Relaxed structures from a DFT study of these cases:
- a C dangling bond (backed by three Si) with added SH near the interface of Al2O3 on 4H-SiC(0001)
- a C dangling bond (backed by three Si) near the interface of Al2O3 on 4H-SiC(0001)

They can include metastable forms and reference structures, such as a clean host or a free molecule. Learned potentials proposed many of the starting structures, and made any amorphous part.

A periodic cell (Al50C75H4O81SSi75), relaxed in HSE06:
286
Lattice="11.0974 0 0 -0.4268 11.0892 0 0.2194 0.2714 24.2736" pbc="T T T"
C 8.109 0.774 0.104
C 10.25 3.01 0.097
C 7.248 3.726 0.18
C 4.23 4.438 0.234
C 6.43 6.65 0.183
C 3.364 7.542 0.162
C 8.687 8.887 0.203
C 5.556 9.617 0.158
C -0.001 0.105 0.283
C 5.116 1.512 0.343
C 1.353 5.198 0.338
C 2.572 10.493 0.255
C 0.431 8.17 0.391
C 2.159 2.32 0.465
C 9.411 5.94 0.475
Si 4.674 6.204 0.733
Si 6.867 8.393 0.748
Si 6.433 0.254 0.8
Si 8.548 2.49 0.765
Si 8.955 10.67 0.835
Si 0.401 1.826 0.911
Si 5.549 3.26 0.855
Si 10.712 4.641 0.935
Si 7.649 5.42 0.872
Si 1.719 6.979 0.911
Si 3.876 9.206 0.854
Si 0.856 9.915 0.871
Si 3.445 1.06 1.031
Si 2.617 4.026 1.103
Si 9.88 7.697 1.058
C 6.436 0.282 2.724
C 8.568 2.509 2.703
C 4.702 6.23 2.69
C 6.884 8.428 2.685
C 3.86 9.192 2.75
C 8.987 10.651 2.744
C 0.45 1.8 2.801
C 5.575 3.258 2.76
C 10.718 4.712 2.806
C 7.702 5.461 2.761
C 1.745 6.95 2.801
C 0.885 9.938 2.772
C 3.447 1.045 2.867
C 2.602 4.007 2.92
C 9.843 7.694 2.881
Si 5.157 7.945 3.339
Si 1.725 0.556 3.435
Si 9.834 1.289 3.39
Si 6.864 2.015 3.359
Si 8.983 4.223 3.389
Si 5.987 4.99 3.374
Si 3.034 5.751 3.443
Si 0.043 6.45 3.44
Si 8.12 7.192 3.405
Si 2.162 8.69 3.403
Si 10.274 9.441 3.42
Si 7.286 10.149 3.367
Si 4.316 10.891 3.415
Si 3.897 2.769 3.467
Si 0.883 3.497 3.475
C 1.739 0.55 5.32
C 9.847 1.289 5.291
C 6.865 2.018 5.27
C 3.889 2.764 5.34
C 0.889 3.501 5.346
C 8.994 4.237 5.288
C 6.001 4.989 5.277
C 3.034 5.735 5.326
C 0.04 6.454 5.321
C 8.132 7.2 5.294
C 5.159 7.943 5.259
C 2.169 8.683 5.301
C 10.282 9.433 5.306
C 7.291 10.15 5.273
C 4.31 10.892 5.304
Si 6.444 0.292 5.912
Si 3.454 1.034 5.934
Si 0.458 1.774 5.941
Si 8.564 2.513 5.914
Si 5.601 3.26 5.919
Si 2.605 4.002 5.944
Si 10.7 4.731 5.941
Si 7.713 5.476 5.907
Si 4.74 6.226 5.923
Si 1.747 6.957 5.94
Si 9.849 7.699 5.914
Si 6.858 8.433 5.914
Si 3.882 9.169 5.921
Si 0.893 9.911 5.936
Si 8.992 10.655 5.918
C 6.438 0.289 7.802
C 3.458 1.036 7.817
C 0.472 1.77 7.824
C 8.566 2.513 7.806
C 5.608 3.264 7.805
C 2.608 3.997 7.825
C 10.707 4.731 7.822
C 7.729 5.482 7.79
C 4.744 6.224 7.812
C 1.75 6.947 7.825
C 9.857 7.704 7.795
C 6.862 8.433 7.803
C 3.879 9.17 7.82
C 0.902 9.9 7.821
C 8.997 10.656 7.805
Si 8.131 0.785 8.442
Si 5.171 1.533 8.428
Si 2.187 2.27 8.449
Si 10.275 2.996 8.434
Si 7.313 3.775 8.441
Si 4.324 4.494 8.431
Si 9.432 5.984 8.432
Si 6.456 6.706 8.448
Si 0.466 8.174 8.449
Si 8.569 8.928 8.434
Si 10.715 11.126 8.436
Si 1.323 5.221 8.453
Si 3.457 7.447 8.454
Si 5.587 9.654 8.463
Si 2.603 10.409 8.462
C 8.109 0.776 10.346
C 5.176 1.547 10.304
C 10.267 2.98 10.313
C 7.331 3.799 10.346
C 4.332 4.486 10.32
C 9.456 6.001 10.3
C 6.467 6.7 10.334
C 0.482 8.16 10.344
C 8.57 8.936 10.314
C 10.724 11.111 10.318
C 2.197 2.277 10.358
C 1.329 5.202 10.356
C 3.452 7.441 10.354
C 5.576 9.64 10.372
C 2.606 10.425 10.376
Si 0.473 1.758 10.898
Si 8.548 2.503 10.895
Si 5.637 3.27 10.891
Si 2.63 4.002 10.934
Si 10.688 4.724 10.924
Si 4.764 6.215 10.934
Si 8.996 10.654 10.907
Si 6.39 0.277 10.993
Si 3.488 1.073 10.976
Si 7.79 5.538 11.017
Si 1.75 6.915 10.964
Si 9.856 7.719 10.951
Si 6.876 8.413 10.999
Si 3.866 9.161 10.972
Si 0.899 9.876 10.96
H 0.512 1.699 12.371
H 4.737 6.188 12.424
O 10.586 4.675 12.503
O 9.094 10.733 12.545
O 6.137 0.277 12.618
O 8.419 2.467 12.555
O 5.664 3.225 12.559
O 2.809 4.025 12.609
O 8.011 5.695 12.644
O 1.848 6.871 12.628
O 9.756 7.893 12.606
O 6.933 8.276 12.598
O 3.709 9.258 12.637
O 0.874 9.667 12.609
O 3.639 1.187 12.664
Al 4.113 2.986 13.515
Al 8.137 7.399 13.544
Al 4.202 10.842 13.49
Al 9.373 4.108 13.636
Al 2.041 8.484 13.677
Al 10.171 9.436 13.674
Al 9.574 1.034 13.761
Al 6.94 2.425 13.78
Al 2.557 5.428 13.917
O 10.347 2.608 14.072
O 10.441 11.089 14.47
O 7.964 1.041 14.594
O 5.22 2.068 14.629
O 7.786 3.797 14.609
O 8.752 8.866 14.636
O 3.982 4.441 14.677
O 2.84 7.092 14.743
O 2.72 10.126 14.679
O 0.502 8.822 14.808
O 1.284 4.518 14.905
O 1.951 1.569 15.033
O 9.796 5.23 15.007
Al 1.035 10.949 14.99
Al 0.688 2.764 15.055
O 7.641 6.803 15.213
O 5.058 10.679 15.277
Al 8.024 5.157 15.759
Al 6.728 11.249 15.831
Al 0.161 5.46 15.942
Al 4.82 1.327 16.185
Al 8.125 8.356 16.206
Al 3.742 9.698 16.195
Al 4.516 4.363 16.353
Al 2.844 7.162 16.506
O 10.826 2.343 16.57
O 0.954 6.882 16.62
Al 0.353 8.584 16.613
O 6.284 4.397 16.773
O 4.509 8.081 16.767
O 0.519 10.554 16.757
O 6.452 1.427 16.935
O 7.414 10.019 16.863
O 4.088 2.744 17.039
O 2.283 8.877 17.015
O 3.309 5.493 17.184
O 3.426 11.221 17.191
O 9.053 5.2 17.32
O 9.679 8.303 17.285
Al 0.205 0.968 17.529
O 0.468 4.548 17.477
O 7.271 7.49 17.64
Al 10.059 3.594 17.735
Al 6.831 2.99 17.777
Al 5.62 7.851 18.136
O 8.518 2.775 18.207
Al 1.814 10.303 18.164
Al 2.007 4.858 18.265
Al 8.809 6.707 18.323
O 1.738 1.061 18.438
Al 3.332 1.879 18.399
O 9.617 11.238 18.471
Al 7.187 10.265 18.671
O 0.531 8.99 18.821
O 5.538 9.548 18.834
Al 9.886 9.501 19.004
O 2.488 3.353 19.119
O 10.716 2.549 19.15
O 6.073 3.581 19.386
O 5.192 6.614 19.43
O 7.608 0.689 19.541
O 4.718 1.302 19.471
Al 9.166 1.547 19.454
O 8.215 9.12 19.542
O 7.907 5.745 19.575
O 1.633 5.933 19.567
O 10.079 6.921 19.662
O 2.69 10.323 19.657
Al 4.366 10.606 19.657
Al 6.295 5.275 19.869
Al 1.036 7.588 19.872
Al 1.133 2.622 20.021
O 2.854 8.047 20.487
Al 5.603 2.353 20.592
O 10.031 10.052 20.78
Al 9.054 6.056 20.886
Al 4.167 7.024 20.936
O 1.624 1.271 21.091
O 0.668 3.877 21.276
O 9.53 1.719 21.372
O 3.501 5.425 21.401
Al 1.628 5.514 21.396
Al 8.553 9.19 21.403
O 4.501 10.281 21.39
O 0.756 7.098 21.56
O 4.224 2.732 21.652
O 8.976 4.324 21.671
O 6.389 5.196 21.711
O 8.119 7.419 21.659
Al 2.865 9.413 21.745
Al 0.113 11.01 21.671
O 6.916 2.273 21.833
O 5.531 7.887 21.795
O 1.112 9.605 21.945
O 7.276 10.335 21.952
Al 3.007 1.506 22.206
Al 8.163 0.968 22.336
Al 10.342 3.21 22.252
Al 7.418 3.902 22.473
Al 6.699 6.815 22.512
Al 5.699 9.6 22.46
Al 3.621 4.239 22.758
Al 0.215 8.334 22.794
O 3.346 8.143 23.029
H 0.057 5.512 23.067
S 10.111 6.356 23.072
O 9.47 9.138 23.075
O 2.844 11.067 23.07
O 11.247 0.669 23.161
O 1.935 5.253 23.212
O 2.545 2.767 23.309
H 5.29 1.785 23.526

A periodic cell (Al50C75H4O81SSi75), relaxed in HSE06:
286
Lattice="11.0974 0 0 -0.4268 11.0892 0 0.2194 0.2714 24.2736" pbc="T T T"
C 8.125 0.781 0.122
C 10.258 3.027 0.105
C 7.257 3.733 0.188
C 4.247 4.444 0.206
C 6.433 6.66 0.186
C 3.363 7.539 0.172
C 8.688 8.899 0.198
C 5.56 9.626 0.157
C 0.01 0.112 0.284
C 5.13 1.516 0.341
C 2.574 10.494 0.259
C 2.186 2.335 0.406
C 1.325 5.217 0.432
C 0.427 8.173 0.392
C 9.393 5.949 0.489
Si 4.684 6.215 0.729
Si 6.874 8.403 0.747
Si 6.445 0.258 0.805
Si 8.56 2.501 0.773
Si 8.968 10.674 0.845
Si 0.417 1.841 0.881
Si 5.566 3.264 0.861
Si 7.652 5.435 0.881
Si 1.715 7.003 0.938
Si 3.881 9.21 0.855
Si 0.856 9.915 0.871
Si 3.453 1.064 1.016
Si 10.67 4.666 0.977
Si 9.87 7.694 1.048
Si 2.629 4.028 1.068
C 6.441 0.289 2.726
C 8.572 2.518 2.71
C 4.703 6.234 2.686
C 6.887 8.436 2.687
C 8.994 10.66 2.749
C 0.464 1.813 2.781
C 5.578 3.266 2.761
C 10.707 4.718 2.839
C 7.699 5.468 2.773
C 1.745 6.961 2.818
C 3.863 9.198 2.75
C 0.888 9.944 2.774
C 3.45 1.056 2.855
C 2.608 4.016 2.895
C 9.843 7.702 2.88
Si 5.16 7.952 3.337
Si 1.729 0.565 3.427
Si 9.844 1.3 3.384
Si 6.869 2.022 3.362
Si 8.978 4.231 3.406
Si 5.988 4.998 3.378
Si 3.036 5.757 3.44
Si 8.123 7.2 3.408
Si 2.164 8.701 3.41
Si 10.277 9.446 3.422
Si 7.292 10.156 3.369
Si 4.319 10.899 3.41
Si 3.897 2.778 3.46
Si 0.888 3.507 3.469
Si 0.038 6.46 3.45
C 1.742 0.558 5.315
C 9.853 1.298 5.288
C 6.867 2.025 5.272
C 3.89 2.772 5.335
C 0.895 3.509 5.343
C 8.991 4.244 5.301
C 6 4.996 5.281
C 3.035 5.741 5.324
C 0.04 6.464 5.33
C 8.134 7.208 5.298
C 5.16 7.95 5.259
C 2.172 8.692 5.306
C 10.285 9.441 5.309
C 7.294 10.157 5.274
C 4.311 10.9 5.301
Si 6.445 0.3 5.912
Si 3.456 1.042 5.931
Si 0.463 1.782 5.939
Si 8.566 2.519 5.917
Si 5.601 3.267 5.918
Si 2.607 4.009 5.943
Si 10.702 4.739 5.942
Si 7.712 5.484 5.913
Si 4.74 6.234 5.924
Si 1.749 6.965 5.941
Si 9.85 7.708 5.919
Si 6.859 8.441 5.915
Si 3.884 9.177 5.922
Si 0.895 9.92 5.936
Si 8.996 10.664 5.917
C 6.439 0.296 7.803
C 3.459 1.044 7.815
C 0.474 1.778 7.823
C 8.567 2.519 7.809
C 5.609 3.271 7.805
C 2.61 4.005 7.825
C 10.709 4.738 7.824
C 7.729 5.491 7.794
C 4.745 6.232 7.813
C 1.752 6.955 7.826
C 9.858 7.712 7.799
C 6.863 8.441 7.806
C 3.881 9.178 7.821
C 0.904 9.909 7.822
C 8.998 10.664 7.805
Si 8.132 0.791 8.443
Si 5.172 1.54 8.427
Si 2.188 2.277 8.447
Si 10.277 3.003 8.434
Si 7.314 3.782 8.441
Si 4.325 4.501 8.43
Si 9.433 5.992 8.434
Si 8.57 8.936 8.436
Si 10.716 11.134 8.437
Si 1.325 5.229 8.454
Si 6.457 6.714 8.45
Si 3.459 7.455 8.455
Si 0.468 8.181 8.451
Si 5.588 9.662 8.463
Si 2.605 10.417 8.462
C 8.109 0.783 10.347
C 5.177 1.554 10.304
C 10.268 2.987 10.315
C 7.332 3.806 10.346
C 4.333 4.493 10.32
C 9.457 6.009 10.303
C 6.468 6.707 10.337
C 0.482 8.167 10.347
C 8.57 8.943 10.317
C 10.725 11.119 10.32
C 2.199 2.285 10.357
C 1.33 5.21 10.357
C 3.453 7.449 10.355
C 5.577 9.648 10.373
C 2.606 10.433 10.377
Si 0.475 1.765 10.898
Si 8.55 2.51 10.895
Si 5.638 3.277 10.889
Si 2.631 4.009 10.933
Si 10.689 4.732 10.925
Si 4.765 6.222 10.935
Si 8.997 10.661 10.908
Si 6.391 0.284 10.994
Si 3.489 1.081 10.974
Si 7.79 5.545 11.019
Si 1.752 6.922 10.966
Si 9.856 7.727 10.955
Si 6.876 8.421 11.001
Si 3.867 9.168 10.972
Si 0.9 9.883 10.963
H 0.516 1.706 12.371
H 4.736 6.194 12.426
O 10.587 4.686 12.505
O 9.093 10.74 12.547
O 6.136 0.283 12.619
O 8.421 2.473 12.555
O 5.667 3.232 12.557
O 2.81 4.031 12.607
O 8.011 5.702 12.648
O 1.85 6.877 12.631
O 9.752 7.903 12.611
O 6.93 8.283 12.601
O 3.709 9.265 12.638
O 0.874 9.673 12.612
O 3.64 1.195 12.663
Al 4.115 2.992 13.51
Al 8.133 7.407 13.548
Al 4.199 10.848 13.487
Al 9.373 4.118 13.635
Al 2.037 8.494 13.68
Al 10.163 9.444 13.679
Al 9.575 1.045 13.758
Al 6.942 2.432 13.777
Al 2.562 5.437 13.914
O 10.349 2.618 14.069
O 10.438 11.098 14.471
O 7.965 1.046 14.591
O 5.223 2.076 14.626
O 7.789 3.802 14.611
O 8.742 8.876 14.645
O 3.989 4.449 14.669
O 2.838 7.102 14.749
O 2.715 10.131 14.68
O 0.493 8.83 14.814
O 1.288 4.527 14.901
O 1.952 1.576 15.03
Al 0.69 2.771 15.049
O 9.797 5.238 15.01
Al 1.03 10.957 14.994
O 7.637 6.809 15.219
O 5.054 10.683 15.277
Al 8.026 5.164 15.761
Al 6.729 11.248 15.823
Al 0.166 5.467 15.938
Al 4.824 1.332 16.177
Al 8.116 8.359 16.218
Al 3.735 9.705 16.198
Al 4.528 4.364 16.342
Al 2.843 7.168 16.512
O 10.828 2.351 16.563
O 0.951 6.889 16.627
Al 0.342 8.589 16.618
O 6.296 4.403 16.766
O 4.503 8.085 16.792
O 0.502 10.568 16.764
O 6.458 1.429 16.925
O 7.401 10.027 16.875
O 4.097 2.748 17.035
O 2.275 8.888 17.01
O 3.32 5.491 17.169
O 3.41 11.237 17.181
O 9.059 5.206 17.327
O 9.667 8.305 17.289
Al 0.19 0.985 17.54
O 0.48 4.548 17.468
Al 10.07 3.6 17.73
O 7.269 7.483 17.657
Al 6.851 2.992 17.755
O 8.535 2.775 18.192
Al 2.031 4.829 18.24
Al 5.619 7.841 18.162
Al 1.791 10.3 18.162
Al 8.814 6.707 18.336
O 1.728 1.069 18.449
Al 3.348 1.856 18.387
O 9.583 11.261 18.472
Al 7.165 10.307 18.682
O 0.512 8.988 18.802
O 5.536 9.545 18.85
Al 9.871 9.527 19.003
O 10.728 2.552 19.141
O 2.513 3.339 19.12
O 4.736 1.259 19.44
O 6.128 3.553 19.381
Al 9.165 1.576 19.474
O 1.676 5.922 19.53
O 5.207 6.581 19.457
O 8.202 9.168 19.544
O 7.551 0.76 19.556
O 7.941 5.754 19.607
O 10.11 6.934 19.663
O 2.661 10.312 19.653
Al 4.335 10.567 19.663
Al 0.963 7.544 19.832
Al 6.334 5.252 19.878
Al 1.151 2.591 20.009
Al 5.761 2.225 20.521
O 2.89 8.03 20.479
O 10.039 10.067 20.772
Al 9.087 6.088 20.939
Al 4.184 7.011 20.966
O 1.653 1.257 21.098
O 0.699 3.873 21.253
Al 1.67 5.483 21.323
O 9.557 1.731 21.369
Al 8.558 9.211 21.413
O 4.483 10.274 21.398
O 3.496 5.401 21.499
O 0.804 7.064 21.526
O 4.357 2.646 21.61
O 8.964 4.312 21.64
O 8.094 7.455 21.622
O 6.368 5.181 21.731
Al 0.135 10.988 21.687
O 5.529 7.892 21.819
Al 2.853 9.364 21.752
O 6.974 2.259 21.856
O 7.277 10.363 21.948
O 1.103 9.563 21.959
Al 3.055 1.487 22.182
Al 10.354 3.268 22.253
Al 8.217 0.973 22.369
Al 7.441 3.898 22.482
Al 6.718 6.828 22.517
Al 5.707 9.615 22.46
Al 3.912 4.103 22.67
Al 0.204 8.261 22.792
O 3.329 8.106 23.036
H 0.585 5.451 23.098
S 10.152 6.293 23.071
O 9.463 9.169 23.074
O 2.833 11.062 23.076
O 11.251 0.669 23.161
O 2.641 2.821 23.248
O 1.595 5.274 23.248
H 5.325 1.776 23.523

A periodic cell (Al50C75H4O81SSi75, charge -1, net moment 1 μB), relaxed in HSE06:
286
Lattice="11.0974 0 0 -0.4268 11.0892 0 0.2194 0.2714 24.2736" pbc="T T T"
C 8.16 0.828 0.128
C 4.244 4.477 0.248
C 6.466 6.683 0.248
C 0.435 8.256 0.248
C 5.571 9.664 0.217
C 0.042 0.064 0.303
C 10.333 3.073 0.255
C 7.267 3.763 0.258
C 1.379 5.285 0.338
C 8.645 8.929 0.262
C 5.142 1.556 0.378
C 3.405 7.592 0.36
C 2.59 10.54 0.379
C 2.179 2.367 0.507
C 9.443 5.989 0.605
Si 6.478 0.306 0.814
Si 8.586 2.537 0.809
Si 4.712 6.234 0.797
Si 6.87 8.427 0.817
Si 0.434 1.836 0.92
Si 5.572 3.306 0.89
Si 7.705 5.465 0.925
Si 1.702 7.052 0.919
Si 8.964 10.706 0.858
Si 10.746 4.75 0.955
Si 9.893 7.723 0.993
Si 3.921 9.263 0.972
Si 0.879 9.928 0.958
Si 3.482 1.121 1.078
Si 2.629 4.089 1.115
C 8.594 2.547 2.747
C 4.723 6.259 2.744
C 6.894 8.462 2.74
C 6.462 0.328 2.752
C 0.472 1.798 2.816
C 5.586 3.298 2.799
C 10.753 4.759 2.845
C 7.712 5.492 2.821
C 1.741 7.002 2.821
C 3.892 9.243 2.841
C 0.913 9.949 2.834
C 9.01 10.685 2.77
C 3.468 1.091 2.91
C 2.615 4.049 2.936
C 9.876 7.737 2.863
Si 9.852 1.318 3.413
Si 6.887 2.059 3.384
Si 9.012 4.266 3.412
Si 6.006 5.023 3.417
Si 8.154 7.226 3.416
Si 5.181 7.975 3.391
Si 10.289 9.464 3.44
Si 7.306 10.186 3.391
Si 1.749 0.58 3.465
Si 3.913 2.816 3.495
Si 0.898 3.523 3.48
Si 3.039 5.793 3.456
Si 0.052 6.494 3.463
Si 2.187 8.718 3.452
Si 4.348 10.944 3.459
C 1.758 0.575 5.346
C 9.865 1.317 5.315
C 6.882 2.054 5.296
C 9.016 4.268 5.313
C 6.016 5.019 5.316
C 3.044 5.768 5.344
C 0.055 6.489 5.346
C 8.157 7.233 5.312
C 5.178 7.969 5.3
C 2.189 8.709 5.34
C 10.297 9.461 5.328
C 7.309 10.183 5.296
C 4.331 10.931 5.341
C 3.904 2.8 5.367
C 0.907 3.523 5.358
Si 6.465 0.328 5.931
Si 8.582 2.547 5.929
Si 5.617 3.293 5.942
Si 7.733 5.506 5.923
Si 4.752 6.252 5.946
Si 9.866 7.728 5.933
Si 6.881 8.462 5.929
Si 3.902 9.2 5.945
Si 9.01 10.683 5.932
Si 3.471 1.069 5.954
Si 0.476 1.801 5.955
Si 2.617 4.033 5.958
Si 10.72 4.761 5.951
Si 1.76 6.985 5.962
Si 0.908 9.937 5.953
C 6.456 0.318 7.815
C 3.471 1.063 7.833
C 0.487 1.795 7.835
C 8.58 2.542 7.82
C 5.621 3.29 7.826
C 2.622 4.023 7.842
C 10.725 4.755 7.833
C 7.744 5.507 7.808
C 4.755 6.245 7.832
C 1.764 6.97 7.844
C 9.872 7.727 7.812
C 6.879 8.457 7.816
C 3.898 9.196 7.838
C 0.916 9.924 7.834
C 9.014 10.68 7.817
Si 8.15 0.812 8.444
Si 5.186 1.56 8.434
Si 10.291 3.021 8.437
Si 9.447 6.005 8.442
Si 8.585 8.951 8.441
Si 10.73 11.151 8.444
Si 2.199 2.296 8.46
Si 7.323 3.799 8.458
Si 4.336 4.516 8.45
Si 1.336 5.244 8.469
Si 6.468 6.73 8.457
Si 3.472 7.469 8.464
Si 0.48 8.197 8.458
Si 5.608 9.682 8.466
Si 2.618 10.432 8.465
C 8.13 0.8 10.339
C 5.187 1.567 10.302
C 10.281 2.999 10.31
C 4.341 4.504 10.343
C 9.467 6.015 10.31
C 6.475 6.72 10.338
C 0.492 8.18 10.347
C 8.582 8.952 10.316
C 10.738 11.132 10.324
C 2.209 2.295 10.367
C 7.335 3.814 10.368
C 1.339 5.219 10.371
C 3.465 7.458 10.356
C 5.6 9.671 10.368
C 2.619 10.439 10.367
Si 0.482 1.778 10.901
Si 8.568 2.522 10.89
Si 5.637 3.282 10.918
Si 2.639 4.018 10.95
Si 10.697 4.736 10.931
Si 4.775 6.237 10.946
Si 9.866 7.733 10.947
Si 9.008 10.669 10.902
Si 6.416 0.311 10.976
Si 3.5 1.08 10.96
Si 7.794 5.557 11.022
Si 1.761 6.936 10.965
Si 6.886 8.435 10.997
Si 3.891 9.179 10.953
Si 0.916 9.896 10.955
H 0.506 1.73 12.375
H 4.748 6.212 12.437
O 10.58 4.643 12.508
O 9.084 10.733 12.535
O 6.195 0.365 12.605
O 3.651 1.163 12.637
O 8.455 2.468 12.552
O 5.636 3.199 12.589
O 2.809 4.02 12.628
O 7.998 5.717 12.645
O 1.84 6.887 12.622
O 9.759 7.892 12.597
O 6.929 8.291 12.594
O 3.785 9.263 12.6
O 0.894 9.695 12.599
Al 4.059 2.904 13.543
Al 8.13 7.402 13.531
Al 4.265 10.829 13.46
Al 9.371 4.049 13.63
Al 6.922 2.357 13.74
Al 2.016 8.457 13.669
Al 10.177 9.416 13.662
Al 9.582 1.017 13.754
Al 2.582 5.386 13.947
O 10.348 2.582 14.126
O 10.482 11.085 14.41
O 7.97 1.023 14.578
O 5.16 1.938 14.624
O 7.753 3.759 14.57
O 8.719 8.888 14.589
O 2.72 10.099 14.575
O 3.972 4.363 14.726
O 2.892 7.047 14.716
O 0.472 8.725 14.74
Al 1.101 10.999 14.844
O 2.03 1.619 14.882
O 1.285 4.506 14.926
Al 0.726 2.761 15.049
O 9.79 5.188 14.98
O 5.149 10.456 15.104
O 7.659 6.79 15.211
Al 8.018 5.11 15.704
Al 6.677 11.187 15.743
Al 0.139 5.439 15.945
Al 3.821 9.585 16.03
Al 4.74 1.352 16.227
Al 8.13 8.382 16.166
Al 4.494 4.339 16.414
Al 2.85 7.119 16.48
O 10.984 2.331 16.621
O 0.97 6.845 16.575
Al 0.389 8.556 16.554
O 0.604 10.589 16.582
O 6.264 4.302 16.804
O 4.536 8.011 16.779
O 2.299 8.829 16.806
O 7.397 10.011 16.815
O 6.393 1.351 16.877
O 3.479 11.084 16.991
O 4.029 2.728 17.12
O 3.297 5.485 17.215
O 9.696 8.299 17.157
O 9.033 5.14 17.255
Al 0.303 0.884 17.505
O 0.42 4.617 17.548
O 7.289 7.511 17.635
Al 10.092 3.549 17.745
Al 6.856 2.86 17.793
Al 1.952 10.355 17.832
O 8.574 2.678 18.061
Al 8.763 6.632 18.164
Al 5.64 7.836 18.154
O 1.867 0.981 18.368
Al 1.937 5.049 18.355
O 9.762 11.159 18.477
Al 3.24 2.051 18.554
Al 7.142 10.334 18.592
O 0.585 9.093 18.669
O 5.562 9.518 18.862
Al 9.91 9.198 18.984
O 10.66 2.612 19.244
O 2.355 3.463 19.18
O 7.509 0.81 19.344
O 2.808 9.892 19.272
Al 9.219 1.393 19.354
O 6.056 3.492 19.399
O 4.552 1.219 19.528
O 7.964 5.642 19.508
O 5.299 6.593 19.477
O 9.841 7.29 19.465
O 8.224 9.386 19.544
O 1.737 6.191 19.617
Al 4.346 10.51 19.688
Al 6.354 5.18 19.892
Al 1.66 8.652 20.058
Al 0.996 2.891 20.18
Al 5.524 2.285 20.633
Al 8.893 6.504 20.702
H -0.057 7.24 20.748
O 3.106 8.127 20.878
Al 4.359 6.998 21.006
O 10.216 9.588 20.973
O 9.697 0.87 21.077
O 1.494 1.445 21.116
O 0.68 4.156 21.352
O 3.567 5.475 21.425
Al 1.667 5.813 21.378
O 0.627 7.447 21.421
Al 8.457 9.396 21.385
O 4.48 10.343 21.446
Al -0.198 11.249 21.433
O 7.909 7.698 21.473
O 1.368 9.813 21.526
O 4.11 2.736 21.637
O 6.553 5.177 21.712
O 6.763 2.209 21.874
O 5.546 7.886 21.979
O 7.211 10.507 21.963
O 9.001 3.018 22.073
Al 2.897 1.543 22.248
Al 3.006 9.508 22.172
Al 8.311 1.193 22.288
Al 5.751 9.665 22.514
Al 7.481 3.802 22.56
Al 10.478 3.811 22.601
S 9.58 5.831 22.62
Al 6.831 6.824 22.581
Al 0.014 8.949 22.631
Al 3.566 4.305 22.771
O 9.274 9.096 23.126
O 1.946 5.439 23.192
O -0.083 11.115 23.161
O 2.833 11.115 23.179
O 2.472 2.839 23.339
O 3.423 8.249 23.28
H 5.308 1.836 23.56
